{"formula": "GdPaPt2", "sg": "Amm2", "case": "species: O2 Sn", "xc": "r²SCAN", "exothermicity of the O2 uptake reaction [eV per molecule]": 11.05, "first-step gravimetric O2 capacity [%]": 2.5, "energy given off on taking up solid Sn [eV per Sn atom]": 0.79, "weight gain in the first step of tin uptake [%]": 22.9}